## HfSiO$_4$ (hafnium(IV) silicate) [I4$_1$/amd], $\mathrm{La_{Hf}}$-$\mathrm{H_{i}}$ associate, charge +1, spin 1/2, about C1 symmetry, nucleus: O with 1 Si at 1.60 Å, 1 Hf at 2.12 Å and 1 La at 2.40 Å, 2.41 Å from the atom with the most spin
DFT-HSE06 results
remark: the defect's images may have set the spin's place
isotropic hyperfine parameter a for ¹⁷O: -5.62 MHz
electron–nuclear dipolar coupling constant T for ¹⁷O (A∥ = A$_{iso}$ + 2T): -14.6 MHz
nuclear quadrupole coupling constant of ¹⁷O: 3.45 MHz
EFG asymmetry (V$_{xx}$ − V$_{yy}$)/V$_{zz}$: 0.66
local spin population from Voronoi analysis: 0.079 electrons
net s-electron spin within the atom's projector augmented-wave sphere: 0.001 electrons

## alpha-quartz germanium(IV) oxide, $\mathrm{S_{O}}$ defect, charge +1, spin 1/2, about C1 symmetry, nucleus: O with 2 Ge at 1.74 to 1.75 Å, 3.39 Å from the atom with the most spin
PBEsol on HSE06 geometries results
remark: a lower, rearranged state exists
isotropic hyperfine parameter a for ¹⁷O: -3.77 MHz
electron–nuclear dipolar coupling constant T for ¹⁷O (A∥ = A$_{iso}$ + 2T): -2.56 MHz
nuclear quadrupole coupling constant of ¹⁷O: -7.18 MHz
local spin population from Voronoi analysis: 0.018 electrons

## monoclinic HfO2 [P21/c], Ca on Hf's site next to W on Hf's site, charge -1, spin 1/2, about C1 symmetry, nucleus: O with 1 W at 2.14 Å and 3 Hf at 2.16 to 2.26 Å, 2.14 Å from the atom with the most spin
DFT-HSE06 results
isotropic hyperfine parameter a for ¹⁷O: -0.62 MHz
electron–nuclear dipolar coupling constant T for ¹⁷O (A∥ = A$_{iso}$ + 2T): -3.76 MHz
nuclear quadrupole coupling constant of ¹⁷O: -2.16 MHz
EFG asymmetry (V$_{xx}$ − V$_{yy}$)/V$_{zz}$: 0.35
local spin population from Voronoi analysis: 0.029 electrons
p contribution to the site's PAW-sphere spin magnetisation: 0.007 electrons

## cubic yttrium sesquioxide, $\mathrm{Ca_{Y}}$-$\mathrm{F_{O}}$ associate, charge -1, spin 1/2, on the Y site with 6 O at a mean 2.28 Å, about C1 symmetry, nucleus: O with 4 Y at 2.21 to 2.28 Å, 2.25 Å from the atom with the most spin
DD-PBE0 on HSE06 geometries results
isotropic hyperfine parameter a for ¹⁷O: -14.8 MHz
electron–nuclear dipolar coupling constant T for ¹⁷O (A∥ = A$_{iso}$ + 2T): -3.68 MHz
local spin population from Voronoi analysis: 0.068 electrons

## beta-gallium sesquioxide [C2/m], $\mathrm{Si_{Ga}}$-$\mathrm{Ti_{Ga}}$ associate, charge +1, spin 1/2, on the Ga site with 4 O at a mean 1.84 Å and the Ga site with 6 O at a mean 2.00 Å, about Cs symmetry, nucleus: O with 1 Si at 1.65 Å and 1 Ti at 2.08 Å, 2.08 Å from the atom with the most spin
DFT-HSE06 results
isotropic hyperfine parameter a for ¹⁷O: 2.24 MHz
electron–nuclear dipolar coupling constant T for ¹⁷O (A∥ = A$_{iso}$ + 2T): -0.34 MHz
nuclear quadrupole coupling constant of ¹⁷O: -3.66 MHz
EFG asymmetry (V$_{xx}$ − V$_{yy}$)/V$_{zz}$: 0.11
local spin population from Voronoi analysis: -0.001 electrons
p contribution to the site's PAW-sphere spin magnetisation: -0.005 electrons

## HfZrO$_4$ (hafnium zirconate) [Pc], $\mathrm{Sc_{Hf}}$-$\mathrm{W_{Hf}}$ associate, polar orthorhombic phase, Hf and Zr in alternate (001) planes, charge 0, spin 1/2, about C1 symmetry, nucleus: O with 1 W at 1.96 Å, 2 Zr at 2.13 to 2.23 Å and 1 Sc at 2.49 Å, 1.96 Å from the atom with the most spin
DFT-HSE06 results
isotropic hyperfine parameter a for ¹⁷O: 2.35 MHz
electron–nuclear dipolar coupling constant T for ¹⁷O (A∥ = A$_{iso}$ + 2T): -4.32 MHz
nuclear quadrupole coupling constant of ¹⁷O: -2.56 MHz
EFG asymmetry (V$_{xx}$ − V$_{yy}$)/V$_{zz}$: 0.87
local spin population from Voronoi analysis: 0.024 electrons
p contribution to the site's PAW-sphere spin magnetisation: 0.001 electrons

## rutile titanium(IV) oxide, $\mathrm{Cr_{Ti}}$ defect, charge +1, spin 1/2, about C1 symmetry, nucleus: O with 1 Cr at 1.90 Å and 2 Ti at 1.92 to 2.07 Å, 1.9 Å from the atom with the most spin
DD-PBE0 on HSE06 geometries results
isotropic hyperfine parameter a for ¹⁷O: 2.63 MHz
electron–nuclear dipolar coupling constant T for ¹⁷O (A∥ = A$_{iso}$ + 2T): -5.63 MHz
nuclear quadrupole coupling constant of ¹⁷O: -3.07 MHz
local spin population from Voronoi analysis: 0.003 electrons

## wurtzite zinc monoxide, $\mathrm{Te_{O}}$ defect, charge +1, spin 1/2, about C1 symmetry, nucleus: O with 4 Zn at 1.94 to 2.00 Å, 3.37 Å from the atom with the most spin
r2SCAN on HSE06 geometries results
remark: in a test radical the isotropic part was over 25% off the all-electron value
isotropic hyperfine parameter a for ¹⁷O: -19.4 MHz
electron–nuclear dipolar coupling constant T for ¹⁷O (A∥ = A$_{iso}$ + 2T): -10.7 MHz

## monoclinic ZrO2 [P21/c], N on O's site next to Sc on Zr's site, charge +1, spin 1/2, on the O site with 3 Zr at a mean 2.09 Å, about C1 symmetry, nucleus: O with 2 Zr at 2.03 to 2.12 Å and 1 Sc at 2.12 Å, 2.65 Å from the atom with the most spin
PBEsol on HSE06 geometries results
isotropic hyperfine parameter a for ¹⁷O: -3.65 MHz
electron–nuclear dipolar coupling constant T for ¹⁷O (A∥ = A$_{iso}$ + 2T): -4.50 MHz
nuclear quadrupole coupling constant of ¹⁷O: 0.21 MHz
local spin population from Voronoi analysis: 0.031 electrons

## alpha-aluminum(III) oxide [R$\bar{3}$c], $\mathrm{Ga_{Al}}$-$\mathrm{V_{Al}}$ associate, charge 0, spin 3/2, about C1 symmetry, nucleus: O with 3 Al at 1.86 to 1.93 Å, 3.28 Å from the atom with the most spin
r2SCAN on HSE06 geometries results
remark: a state with opposed spins is lower; the ground state is unsure; in a test radical the isotropic part was over 25% off the all-electron value
isotropic hyperfine parameter a for ¹⁷O: -29.6 MHz
electron–nuclear dipolar coupling constant T for ¹⁷O (A∥ = A$_{iso}$ + 2T): -36.6 MHz

## InGaZnO$_4$ (indium gallium zinc oxide) [P2/m], $\mathrm{Li_{Zn}}$-$\mathrm{Li_{Zn}}$ associate, Ga and Zn ordered in rows, charge -1, spin 1/2, about Cs symmetry, nucleus: O with 1 Ga at 1.89 Å and 2 Li at 2.01 Å, with the most spin
PBEsol on HSE06 geometries results
isotropic hyperfine parameter a for ¹⁷O: -25.2 MHz
electron–nuclear dipolar coupling constant T for ¹⁷O (A∥ = A$_{iso}$ + 2T): -98.7 MHz
nuclear quadrupole coupling constant of ¹⁷O: -10.8 MHz
local spin population from Voronoi analysis: 0.669 electrons

## bixbyite diindium trioxide [Ia$\bar{3}$], $\mathrm{Si_{In}}$-$\mathrm{Zn_{In}}$ associate, charge +1, spin 1/2, on the In site with 6 O at a mean 2.19 Å and the In site with 6 O at a mean 2.19 Å, about C1 symmetry, nucleus: O with 1 Si at 1.65 Å and 1 In at 2.33 Å, 2.23 Å from the atom with the most spin
PBEsol on HSE06 geometries results
remark: a lower, rearranged state exists
isotropic hyperfine parameter a for ¹⁷O: -30.0 MHz
electron–nuclear dipolar coupling constant T for ¹⁷O (A∥ = A$_{iso}$ + 2T): -63.2 MHz
nuclear quadrupole coupling constant of ¹⁷O: 6.48 MHz
local spin population from Voronoi analysis: 0.400 electrons

## B1 magnesium monoxide, $\mathrm{Ti_{Mg}}$-$\mathrm{V_{O}}$ associate, charge +1, spin 1/2, about C2v symmetry, nucleus: O with 6 Mg at 2.09 to 2.11 Å, 4.67 Å from the atom with the most spin, mean of 2 alike
DD-PBE0 on HSE06 geometries results
isotropic hyperfine parameter a for ¹⁷O: 2.36 MHz
electron–nuclear dipolar coupling constant T for ¹⁷O (A∥ = A$_{iso}$ + 2T): 0.20 MHz
nuclear quadrupole coupling constant of ¹⁷O: -0.27 MHz
local spin population from Voronoi analysis: -0.002 electrons

## rutile SnO2 [P42/mnm], Ir on Sn's site, charge +2, spin 1/2, about D2h symmetry, nucleus: O with 1 Ir at 1.95 Å and 2 Sn at 2.11 to 2.16 Å, 1.95 Å from the atom with the most spin, mean of 4 alike
r2SCAN on HSE06 geometries results
remark: in a test radical the isotropic part was over 25% off the all-electron value
isotropic hyperfine parameter a for ¹⁷O: -12.4 MHz
electron–nuclear dipolar coupling constant T for ¹⁷O (A∥ = A$_{iso}$ + 2T): -15.5 MHz

## alpha-quartz silicon(IV) oxide [P3$_2$21], $\mathrm{Sn_{Si}}$-$\mathrm{Li_{i}}$ associate, charge 0, spin 1/2, about C1 symmetry, nucleus: O with 1 Si at 1.59 Å and 1 Sn at 1.96 Å, 1.96 Å from the atom with the most spin
r2SCAN on HSE06 geometries results
remark: in a test radical the isotropic part was over 25% off the all-electron value
isotropic hyperfine parameter a for ¹⁷O: -77.3 MHz
electron–nuclear dipolar coupling constant T for ¹⁷O (A∥ = A$_{iso}$ + 2T): -17.1 MHz

## Si$_2$N$_2$O (disilicon dinitride oxide) [Cmc2$_1$], $\mathrm{Sc_{Si}}$ defect, charge 0, spin 1/2, about C1 symmetry, nucleus: O with 2 Si at 1.61 to 1.64 Å, 2.64 Å from the atom with the most spin
r2SCAN on HSE06 geometries results
remark: in a test radical the isotropic part was over 25% off the all-electron value
isotropic hyperfine parameter a for ¹⁷O: -12.6 MHz
electron–nuclear dipolar coupling constant T for ¹⁷O (A∥ = A$_{iso}$ + 2T): -5.26 MHz